{"formula": "a free-standing (101) film of 8 cation layers cut from polar orthorhombic (Pca21) Hf0.5Zr0.5O2", "case": "polar axis c, Hf and Zr in alternate planes, with 1 HF taken up on each face per 37 Å² cell", "xc": "one-shot HSE06 on r2SCAN+rVV10 orbitals and geometries", "remark": "this method missed its lab check; it may have no barrier to the lower form; sensitive to the arrangement of H; only metastable; the k-mesh can miss a band edge", "ionisation energy I from bulk E_v at the surface with positive bound charge [eV]": 7.44, "ionisation potential from the bulk valence band maximum at the negatively polarised face [eV]": 9.65}
{"formula": "loss of one H atom from adsorbed CH3C(O)2CHC(CH)O to the Ir(100) surface, leaving CH3C(O)2CHC(C)O* and H*", "xc": "r2SCAN+rVV10//rev-vdW-DF2", "remark": "the same calculation in rev-vdW-DF2 missed its lab check", "energy barrier for the surface reaction from the adsorbed initial state [eV]": 0.86}
{"formula": "amorphous indium gallium zinc oxide with an atomic ratio of In:Ga:Zn = 1:3:2", "case": "Zn atom (bonded to 4 O; to 5 O without the defect; 2.35 Å from the defect) at an O vacancy (charge +2; the missing O was bonded to 3 Ga and 1 Zn; nearest metals Ga at 2.1 Å, Ga at 2.3 Å, Ga at 2.3 Å, Zn at 2.4 Å and Ga at 3.0 Å)", "xc": "LAK on r2SCAN geometries", "remark": "such values missed their lab check; a learned potential made the glass", "C_Q(⁶⁷Zn) [MHz]": 19.2}
{"formula": "protonolysis reaction Co(CH2CHCH2)(CO)3 + (CH3)2NNH2 → Co(CH3N(CH3)NH)(CO)3 + CH3CHCH2 in the gas phase", "xc": "transition-state theory with Eckart tunneling on ωB97M-V//ωB97X-D3(BJ)", "remark": "this method missed its lab check on rates", "log₁₀ reaction probability per collision (100 °C, high-pressure limit)": -19.7, "log₁₀ reaction probability per collision (200 °C, high-pressure limit)": -17.1, "log₁₀ reaction probability per collision (300 °C, high-pressure limit)": -15.3, "log₁₀ reaction probability per collision (400 °C, high-pressure limit)": -14.0}
{"formula": "one adsorbed Pt atom on a (110)-oriented W substrate compressed by 3% along both in-plane directions", "xc": "RPBE", "remark": "not checked against measurements", "minimum activation energy for surface diffusion by hopping [eV]": 0.589}
{"formula": "amorphous indium gallium zinc oxide with an atomic ratio of In:Ga:Zn = 4:1:1", "case": "O atom (neighbours Ga at 1.90 Å (which has 5 O), Zn at 2.05 Å (4 O), Zn at 2.06 Å (4 O), In at 2.16 Å (7 O)), defect-free, melt-quenched sample 6, broadened by 1 eV, energy scale aligned to the experimental peak of ZnO", "xc": "r2SCAN with half a core hole", "remark": "such values missed their lab check; a learned potential made the glass", "O K-edge onset energy (σ = 0.25 Mb) [eV]": 532.06, "normalized first moment of the O K-edge XAS spectrum over 528–548 eV [eV]": 538.94, "O K-edge XAS peak position (1st of 5 peaks) [eV]": 533.7, "O K-edge absorption peak energy (2nd of 5 peaks) [eV]": 536.1, "energy position of peak 3 of 5 in the O K-edge absorption spectrum [eV]": 539.2, "location of the 4th of 5 maxima in the O K-edge absorption cross-section [eV]": 541.4}
{"formula": "reduced-density amorphous SiO2", "case": "reaction Si-O + NH3 → Si-NH2 + H-O of one molecule with one Si-O bond, lowest identified by screening such bonds", "xc": "r2SCAN on r2SCAN+rVV10 geometries", "remark": "the same calculation in r2SCAN+rVV10 missed its lab check on reaction energies; the glass is a bond-switching model", "energy of the product minus that of the free molecule plus the empty glass [eV]": 0.01}
{"formula": "adsorbate-free 4H-SiC(11-20)", "case": "etch step CHF3(g) → CF2 (on 1 C and 1 Si) + F (on 1 Si) + H (on 1 C) (CHF3 breaking its C-F bond), A = 1.07 nm² per surface cell", "xc": "HSE06-D3(BJ)//r2SCAN+rVV10", "remark": "not checked against measurements; other bonds change too", "activation energy from the adsorbed state [eV]": 0.31, "E_TS relative to the separated reactants [eV]": -0.09, "E_a,rev [eV]": 2.99, "overall activation energy, taken as the largest climb from any state to a later one [eV]": 0.31}